1. amorphous InGaZnO4 generated with a cooling rate of 270 K/ps, Ga atom (bonded to 5 O; 3.42 Å from the defect) at interstitial H (charge -1; as a hydroxyl; nearest metals Ga at 2.3 Å, Ga at 2.6 Å, In at 2.9 Å, Ga at 2.9 Å and Zn at 3.0 Å): LAK on r²SCAN geometries (remark: such values missed their lab check; a learned potential made the glass; metals trap two of the electrons, and in HSE06 such forms are almost never as stable as charge +1; includes a lasting rearrangement of the glass) quadrupole coupling C_Q of ⁷¹Ga 15.5 MHz